DFT results

At the WC level, a nanosheet of BiSb3Se4Te2 (remark: doubtful: it includes the strain energy of another functional's geometry) shows a formation energy per atom of -0.21 eV per atom.

According to PBEsol, HfY2SiO7 [Cm] (remark: doubtful) has an orientationally averaged effective hole mass (harmonic average) of 1.671 mₑ.